* ordered Al0.25In0.75Br3 (C2), +0.8% biaxial strain in the (100) plane: HSE06+D3 lattice constant a 13.23 Å, lattice constant b 11.69 Å, lattice constant c 6.738 Å, density 4.308 g/cm³, mean distance to the nearest neighbour 2.611 Å, shortest distance from In to its first shell of neighbours 2.680 Å
* OCl2 (I41/amd): r2SCAN+D3(BJ) electron effective mass 0.80 m_e
* hexagonal diamond silicon (P63/mmc), +2.25% shear strain between [11-20] and [0001]: PBEsol energy relative to the unstrained cell 1.500 meV/atom, shear stress 1.067 GPa
* MnCdS2 (Cm), +1% biaxial strain in the (100) plane: SCAN electron effective mass 0.25 m_e
* PbP2O6F2 (P-3): rev-vdW-DF2 electron effective mass 1.20 m_e
* Ge4Si5C3 (Cm), at 4 GPa: HSE06 calculated band gap 0.00 eV
* CdRhSr2N (P4/mmm), +1% uniaxial strain along [001]: revTPSS density of states within about 0.2 eV of the Fermi level 0.407 states/eV per atom
* Ga2S2Se (R-3m), on the lattice of Sc2S2Se: r2SCAN+D3(BJ) mean distance to the nearest neighbour 2.499 Å, mean distance from the Ga site to its 3 nearest neighbours 2.418 Å
* C40 molybdenum disilicide, +1.6% biaxial strain in the (10-10) plane: r2SCAN calculated band gap 0.17 eV
* HfSn2PtSe8 (P2/m): PET-OMat-S+D3(BJ) (machine-learned potential) shear modulus (Hill average) 18.35 GPa, Young's modulus (Hill average) 47.33 GPa, Poisson's ratio (Hill average) 0.290
* Co3Ca2As4 (P4mm): BLYP magnetic moment 0.10 μB/atom
* Ti2V2Si2C (Cm), at 12 GPa: r2SCAN lattice constant a 9.800 Å, lattice constant b 2.934 Å, lattice constant c 7.137 Å, density 5.085 g/cm³, mean distance to the nearest neighbour 2.136 Å, shortest distance from Si to its first shell of neighbours 2.400 Å